Calculations on the (001) surface of rock-salt MgS (Fm-3m) (7.8 Å film) with HSE06@PBE yield a theoretical smallest direct gap of 4.313 eV. Calculations on the (010) facet of ZrNb₂CN₂ (Immm) (9.0 Å thick film) with r2SCAN+rVV10 (remark: doubtful: the k-mesh, or the interpolation on it, may be too coarse) yield a work function of 2.81 eV. Calculations on a sheet of ZrTiSe₄ (P2/m) (layer count 1) with LDA yield a cleavage energy of 0.28 J/m2. With PBE, we obtain for LaRu3GeSi (P-6c2) a density of states within about 0.4 eV of the Fermi level of 0.801 states/eV per atom.